Er substituting for Nb (12-fold site) in Nb5Te4 (I4/m, #87) (dopant: Er, 20%) was studied in GGA-PBEsol, where its electronic density of states near the Fermi level (within about 0.4 eV) equals 1.009 states/eV per atom, its spin polarization ratio near the Fermi energy equals -48.55 %, its net spin magnetisation per cell equals 2.508 μ_B and its largest single-site spin moment (m_max) equals 2.616 μ_B.
Sc2Rh6B (Fm-3m, #225) was studied in HSE, where its electronic density of states near the Fermi level (within about 0.4 eV) equals 0.516 states/eV per atom.
Within r²SCAN, Sc4Mn4PbSi3 (I4mm, #107) is found to have an electronic density of states near the Fermi level (within about 0.4 eV) of 0.619 states/eV per atom, a spin polarization ratio near the Fermi energy of -21.83 %, a G_Hill of 59.03 GPa, a Hill-averaged Young's modulus of 142.7 GPa, a largest single-site spin moment (m_max) of 3.815 μ_B and a mixing energy relative to ScMnPb and ScMnSi in the P4/nmm structure of 60.16 meV atom⁻¹.
Within r²SCAN, Au substituting for Co in Rh4CoAl5 (P4/mmm, #123) (1 of 4 replaced) is found to have an electronic density of states near the Fermi level (within about 0.4 eV) of 0.243 states/eV per atom, a spin polarization ratio near the Fermi energy of 19.32 %, a net spin magnetisation per cell of 3.918 μ_B and a largest single-site spin moment (m_max) of 1.306 μ_B.
Lu substituting for Mn in AlB2-type MnB2 (P6/mmm, #191) (1 of 8 replaced) was studied in HSEsol, where its electronic density of states near the Fermi level (within about 0.4 eV) equals 0.139 states/eV per atom, its spin polarization ratio near the Fermi energy equals -0.88 %, its net spin magnetisation per cell equals 2.633 μ_B and its largest single-site spin moment (m_max) equals 3.819 μ_B.
Within r²SCAN, Sr substituting for La in CaLaPdCu (F-43m, #216) (1 of 8 replaced) is found to have an electronic density of states near the Fermi level (within about 0.4 eV) of 0.605 states/eV per atom.
Sb substituting for As in ordered AlP0.5As0.5 (R-3m, #166) (dopant: Sb, 5.56%) was studied in optB88-vdW, where its electronic density of states near the Fermi level (within about 0.4 eV) equals 0.304 states/eV per atom.
A neutral Ba vacancy defect (next to 3 Ag and 4 Ga) in Ba4Ag3Ga (Pmm2, #25) (32-atom supercell) was studied in r²SCAN, where its electronic density of states near the Fermi level (within about 0.4 eV) equals 0.758 states/eV per atom.
Within LDA, Ru substituting for Co in Ti2CoAl3 (P63/mmc) (25% Ru) is found to have an electronic density of states near the Fermi level (within about 0.4 eV) of 1.051 states/eV per atom, a spin polarization ratio near the Fermi energy of 0.93 %, a net spin magnetisation per cell of 4.234 μ_B and a largest single-site spin moment (m_max) of 0.396 μ_B.
Within r²SCAN+rVV10, Ni5PdAgBi (Amm2, #38) is found to have an electronic density of states near the Fermi level (within about 0.4 eV) of 0.886 states/eV per atom, a spin polarization ratio near the Fermi energy of -51.02 %, a largest single-site spin moment (m_max) of 0.468 μ_B and a mixing energy relative to Pd6AgBi and Ni6AgBi in the P4/mmm structure of 24.68 meV atom⁻¹.
Within r²SCAN+D3(BJ), Te substituting for Se (site 1 of 3) in Nb2W2S5Se3 (Pm, #6) (1 of 6 replaced) is found to have an electronic density of states near the Fermi level (within about 0.4 eV) of 0.486 states/eV per atom.
Hf5N4 (R-3m, #166) was studied in AM05, where its electronic density of states near the Fermi level (within about 0.4 eV) equals 0.422 states/eV per atom.
Pb substituting for Nb in 1T-NbTe2 (dopant: Pb, 25%) was studied in rVV10, where its electronic density of states near the Fermi level (within about 0.4 eV) equals 0.572 states/eV per atom.
Within r²SCAN, a neutral Ge vacancy defect (next to 6 Pt and 2 Si) in Pt7PdGe2Si6 (Pm, #6) (32-atom supercell) is found to have an electronic density of states near the Fermi level (within about 0.4 eV) of 0.238 states/eV per atom.
A neutral Ge vacancy defect (next to 5 Ge, 3 Mo and 2 W) in ordered W0.5Mo0.5Ge2 (Cmmm, #65) (36-atom supercell) was studied in GGA-PBEsol, where its electronic density of states near the Fermi level (within about 0.4 eV) equals 0.355 states/eV per atom.
La2Cu4As2P (C2221) was studied in HSE, where its electronic density of states near the Fermi level (within about 0.4 eV) equals 0.309 states/eV per atom.